DFT-PBE gives pyrite-type OsS2 (remark: doubtful) a density of states N(E) averaged over approximately E_F ± 0.4 eV of 0.061 states/eV per atom.
DFT (LDA) gives PdAsS in P213 (using the NiAsS cell parameters) a density of states N(E) averaged over approximately E_F ± 0.4 eV of 0.416 states/eV per atom.
DFT (LDA) predicts that Mg4RhAu3 in Im-3m has a density of states N(E) averaged over approximately E_F ± 0.4 eV of 0.396 states/eV per atom and a mixing enthalpy with respect to Pm-3m MgRh and Pm-3m MgAu of -7.404 meV per atom.
DFT-PBEsol gives CdZn2Ba3 in P-3m1 a density of states N(E) averaged over approximately E_F ± 0.4 eV of 0.825 states/eV per atom, a mixing enthalpy with respect to Pm-3m BaCd and Pm-3m BaZn of 6.184 meV per atom, a Hill shear modulus of 16.03 GPa, a Hill Young's modulus E_H of 39.58 GPa, a Γ-point frequency of the computational cell's topmost phonon branch of 101.1 cm⁻¹ and a Poisson's ratio ν_H in the Hill approximation of 0.234.
DFT-PBEsol predicts that Cd2Ca in P6/mmm has a density of states N(E) averaged over approximately E_F ± 0.4 eV of 0.563 states/eV per atom.
DFT-PBE gives cubic SnNb3 (remark: doubtful) a density of states N(E) averaged over approximately E_F ± 0.4 eV of 1.091 states/eV per atom.
DFT-PBEsol gives Ti3YN4 in Pm-3m a density of states N(E) averaged over approximately E_F ± 0.4 eV of 0.402 states/eV per atom, a Hill shear modulus of 170.4 GPa, a Hill Young's modulus E_H of 416.1 GPa, a Γ-point frequency of the computational cell's topmost phonon branch of 704.2 cm⁻¹, a mixing enthalpy with respect to Fm-3m YN and Fm-3m TiN of 229.1 meV per atom and a Poisson's ratio ν_H in the Hill approximation of 0.221.
LAK predicts that LaYRu4Si4 in Cmmm has a density of states N(E) averaged over approximately E_F ± 0.4 eV of 0.461 states/eV per atom.
DFT (r2SCAN) predicts that Hf4C3N in Pm-3m (remark: doubtful) has a density of states N(E) averaged over approximately E_F ± 0.4 eV of 0.160 states/eV per atom.
r2SCAN+D4 predicts that AgLi3 in Pm-3m has a density of states N(E) averaged over approximately E_F ± 0.4 eV of 0.365 states/eV per atom.
DFT-PBEsol gives W3V in Fm-3m a density of states N(E) averaged over approximately E_F ± 0.4 eV of 0.451 states/eV per atom, a Hill shear modulus of 128.5 GPa, a Hill Young's modulus E_H of 336.9 GPa, a Γ-point frequency of the computational cell's topmost phonon branch of 285.5 cm⁻¹, a mixing energy relative to V and W in the Im-3m structure of -85.68 meV per atom and a Poisson's ratio ν_H in the Hill approximation of 0.310.
DFT-PBE gives ScZr2B6 in R-3m a density of states N(E) averaged over approximately E_F ± 0.4 eV of 0.182 states/eV per atom.
DFT-PBEsol gives TiNbC2 in P4/mmm (1 + 1 superlattice) a density of states N(E) averaged over approximately E_F ± 0.4 eV of 0.313 states/eV per atom, an unscreened plasma energy averaged over polarisation directions of 5.932 eV, a free-carrier plasma energy in the ab plane of 5.885 eV, a c-axis Drude plasma frequency of 6.025 eV, a ⟨ρλ⟩ (orientational average) of 9.616 10⁻¹⁶ Ω m² and a (ρλ)_ab of 9.689 10⁻¹⁶ Ω m².
DFT-PBEsol gives LuTi3N4 in Pm-3m a density of states N(E) averaged over approximately E_F ± 0.4 eV of 0.381 states/eV per atom, a Hill shear modulus of 184.2 GPa, a Hill Young's modulus E_H of 447.4 GPa, a Γ-point frequency of the computational cell's topmost phonon branch of 680.6 cm⁻¹, a mixing enthalpy with respect to Fm-3m LuN and Fm-3m TiN of 130.8 meV per atom and a Poisson's ratio ν_H in the Hill approximation of 0.214.
DFT (LDA) predicts that MoNb in Pm-3m ((1,1) superlattice) has a density of states N(E) averaged over approximately E_F ± 0.4 eV of 0.645 states/eV per atom, an unscreened plasma energy averaged over polarisation directions of 8.594 eV and a ⟨ρλ⟩ (orientational average) of 6.106 10⁻¹⁶ Ω m².
DFT-PBEsol gives ordered Zn0.5Cd0.5O in P4/mmm (remark: doubtful) a density of states N(E) averaged over approximately E_F ± 0.4 eV of 0.042 states/eV per atom.
optB88-vdW predicts that PtAg in P4/mmm has a density of states N(E) averaged over approximately E_F ± 0.4 eV of 0.695 states/eV per atom.
optB88-vdW predicts that delta′-LiAl3 in Pm-3m has a density of states N(E) averaged over approximately E_F ± 0.4 eV of 0.327 states/eV per atom.
rSCAN predicts that face-centered cubic Ru has a density of states N(E) averaged over approximately E_F ± 0.4 eV of 1.031 states/eV per atom.
DFT-PBEsol predicts that MoNb3 in Fm-3m has a density of states N(E) averaged over approximately E_F ± 0.4 eV of 0.995 states/eV per atom, a Γ-point frequency of the computational cell's topmost phonon branch of 244.0 cm⁻¹ and a mixing energy relative to Mo and Nb in the Im-3m structure of -58.81 meV per atom.
LDA+SOC predicts that AuCu3Sc4 in Im-3m has a density of states N(E) averaged over approximately E_F ± 0.4 eV of 0.833 states/eV per atom.
WC gives Co3LuB2 in P6/mmm a density of states N(E) averaged over approximately E_F ± 0.4 eV of 0.640 states/eV per atom.
DFT-PBE predicts that rock-salt ZrC in Fm-3m has a density of states N(E) averaged over approximately E_F ± 0.4 eV of 0.164 states/eV per atom.
SCAN gives AuAg in P4/mmm a density of states N(E) averaged over approximately E_F ± 0.4 eV of 0.248 states/eV per atom.
DFT (LDA) predicts that TiN has a density of states N(E) averaged over approximately E_F ± 0.4 eV of 0.396 states/eV per atom.
DFT-PBE predicts that ordered K0.5Na0.5 in Pm-3m has a density of states N(E) averaged over approximately E_F ± 0.4 eV of 0.606 states/eV per atom, a Hill shear modulus of 2.05 GPa, a Hill Young's modulus E_H of 5.43 GPa, a mixing energy relative to Na and K in the Im-3m structure of 18.36 meV per atom, a Poisson's ratio ν_H in the Hill approximation of 0.321 and a longitudinal wave velocity of the polycrystalline aggregate of 2.852 km s⁻¹.
DFT-PBEsol predicts that B1 ZnTe has a density of states N(E) averaged over approximately E_F ± 0.4 eV of 0.459 states/eV per atom and an energy difference ΔE with respect to the wurtzite phase of 227.3 meV per atom.
DFT (LDA) gives Al5W in P6322 a density of states N(E) averaged over approximately E_F ± 0.4 eV of 0.182 states/eV per atom.
vdW-DF-cx predicts that A15 SnTa3 has a density of states N(E) averaged over approximately E_F ± 0.4 eV of 1.023 states/eV per atom.
DFT-PBEsol gives B2 TlY a density of states N(E) averaged over approximately E_F ± 0.4 eV of 0.687 states/eV per atom.
revPBE predicts that PbMg3Se4 in Pm-3m has a density of states N(E) averaged over approximately E_F ± 0.4 eV of 0.048 states/eV per atom.
AM05 predicts that W in Im-3m has a density of states N(E) averaged over approximately E_F ± 0.4 eV of 0.491 states/eV per atom.